DFT results

r²SCAN gives oxygen interstitial defect in a-In-Ga-O, In/Ga = 1/2 (charge 0, as a peroxide ion, with O bonded to Ga at 1.83 Å, In at 2.26 Å, and O bonded to In at 2.14 Å, In at 2.45 Å) (remark: a learned potential made the glass) a O-O bond length of 1.498 Å, a highest harmonic wavenumber of the defect's atoms, with the host held of 849 cm-1 and a mean Bader charge of that O of -0.70 e.
r²SCAN gives a cobalt atom occupying a titanium lattice site in titanium carbosilicide [P6_3/mmc] (the lowest of the inequivalent sites) a Bader charge of Co of 0.37 e, a magnetic moment of Co of 0.83 μB, a relaxation volume of -5.6 Å³, a shortest Co-C distance of 2.07 Å and a shortest Co-Si distance of 2.54 Å.
r²SCAN+SOC gives CaSn [Cmcm] (r2SCAN structure, axes c < a < b) a product ρλ of resistivity and mean free path (constant mean free path, along a) of 30.8 ×10⁻¹⁶ Ω m², a product ρλ of resistivity and mean free path (constant mean free path, along b) of 46.8 ×10⁻¹⁶ Ω m², a product ρλ of resistivity and mean free path (constant mean free path, along c) of 25.0 ×10⁻¹⁶ Ω m² and a product ρλ of resistivity and mean free path (constant mean free path, from the conductivity's mean over directions) of 32.0 ×10⁻¹⁶ Ω m².
RPBE gives a pseudomorphic Pd overlayer on Mo(100) (remark: the same calculation in r2SCAN+rVV10 missed its lab check on wetting) a binding energy per atom of the first monolayer against free atoms (positive if bound) of 3.97 eV and an energy per atom to bury the first monolayer under the substrate's top layer of 1.95 eV.
GGA-PBEsol gives charge-compensated Ba-doped tetragonal HfO2 (P42/nmc) with Ba on 3.12% of cation sites and vacancies on 1.56% of O sites (clamped to the polar phase's (111) plane at +1% biaxial strain, in its own lowest orientation, one quasi-random Hf31BaO63 cell) (remark: not checked against measurements; the tetragonal cell is distorted, and is tetragonal only on average) a mean optical permittivity of 5.15.
HSE predicts that TaMoN [P4/nmm] (remark: not checked against measurements; the lattice has imaginary phonons at 295 K in one or more functionals) has a ballistic conductance per area (across the (001) plane) of 0.194 ×10¹⁵ S/m², a ballistic conductance per area (across the (100) plane) of 0.723 ×10¹⁵ S/m², a ballistic conductance per area (across the (110) plane) of 0.632 ×10¹⁵ S/m², a ballistic conductance per area (across the (101) plane) of 0.674 ×10¹⁵ S/m², a ballistic conductance per area (across the (111) plane) of 0.614 ×10¹⁵ S/m² and a ballistic conductance per area (mean over all planes) of 0.552 ×10¹⁵ S/m².
RPBE predicts that P substituting for Ni at the Σ5 (210)[001] symmetric tilt grain boundary in fluorite NiSi2 (one solute atom per 1.30 nm²) (remark: not checked against measurements; a lower, rearranged form isn't counted) has a segregation energy from a substitutional site in bulk NiSi2 (negative if bound) (most stable site) of -1.37 eV.
HISS gives the N-for-O substitution in amorphous In-Zn oxide with 5 In to every 1 Zn (at an O site originally bonded to In at 2.06 Å, In at 2.13 Å, In at 2.24 Å) (remark: a learned potential made the glass; not checked against measurements, and a related check on crystals missed; a single hole may be bound too weakly; one site in one model; includes a lasting rearrangement of the glass) an effective correlation energy U of 0.26 eV.